First-principles data

monoclinic ZrO₂ (space group P2₁/c), tantalum-on-zirconium substitution, charge 0, spin 1/2, about C1 symmetry, nucleus: Zr with 7 O at 2.05 to 2.28 Å, 3.44 Å from the atom with the most spin by DFT-HSE06 (remark: hardly checked against measurements for such a metal; the isotropic part is numerically unsure by about 3 MHz; the isotropic part lacks core polarization) -> principal ⁹¹Zr hyperfine value (smallest in size) -11.7 MHz, principal ⁹¹Zr hyperfine value (middle in size) -13.3 MHz, principal ⁹¹Zr hyperfine value (largest in size) -14.0 MHz